{"compound": "TaSb4", "space_group": "C2/c", "method": "DFT (PBEsol)", "mean Ta-site bond distance (CN = 6) [Å]": 2.762}
{"compound": "Lu2TaBiO8", "space_group": "C2", "method": "DFT (r2SCAN)", "mean Ta-site bond distance (CN = 6) [Å]": 2.084}